Simulation summary

DFT-HSE06 run on Nb₃MoRu₂ intermetallic (Cmmm), (001)-plane biaxial strain: -0.75% finished: density of states within about 0.2 eV of the Fermi level = 0.412 states/eV per atom, energy relative to the unstrained cell = 3.247 meV/atom, mean in-plane stress, positive in tension = -4.149 GPa
DFT-PBEsol run on Zn₂Pt₄ScYSr₂ (C222) finished: lowest optical phonon at the zone centre (negative if imaginary) = 44.34 cm⁻¹
DFT-HSE06 run on NbW₃ intermetallic (Immm), 2 GPa finished: calculated band gap = 0.0 eV
DFT-HSE06 run on RbLi2ScAs2 (P-3m1) finished: calculated band gap = 1.5 eV
DFT (LDA) run on ordered ZnS₀.₇₅Te₀.₂₅ (I-42m) finished: mean electron effective mass = 0.13 electron masses
DFT (LDA) run on silicon ditelluride (SiTe₂) (I-42d) (remark: doubtful: it relaxed to a cell whose proportions differ from the given one's by over 8%) finished: calculated band gap = 0.4 eV
DFT-HSE06 run on ZnNiCu intermetallic (Imma) finished: calculated band gap = 0.0 eV
DFT-HSE06 run on V2H (I41/amd) finished: volume = 9 Å³ per atom
HISS run on ordered ZnSe₀.₂₅S₀.₅Te₀.₂₅ (I-4), (100)-plane biaxial strain: +2% finished: calculated smallest direct gap = 2.909 eV
DFT-r2SCAN run on BaY intermetallic (Cmmm) finished: volume = 43 Å³ per atom
DFT (LDA) run on TeSe5 (C2) finished: formation energy = 0.0 eV per atom
DFT-PBEsol run on Fr2MoOBr5 (I4mm) finished: volume = 34 Å³ per atom
DFT-PBEsol run on Sn₂HfSSe₅ (P3m1) finished: hole mass (harmonic mean over directions) = 0.542 m_e
DFT-r2SCAN run on ordered Ta₀.₇₅Nb₀.₂₅CoGe (P-43m), under uniaxial strain of +0.5% in the [110] direction finished: energy relative to the unstrained cell = 0.340 meV/atom, uniaxial stress, positive in tension = 1.436 GPa
HSE06+BSE run on lithium niobate (LiNbO₃) (P-1) finished: binding energy of the lowest direct exciton = 1.065 eV, energy of the lowest bright exciton = 4.163 eV, refractive index at 589 nm with excitons = 2.173 [expt.: LiNbO3 (R3c): refractive index 2.286 (single crystal, n0)]
MS-B86bl run on palladium boride Pd₂B (I4/mcm) finished: calculated band gap = 0.0 eV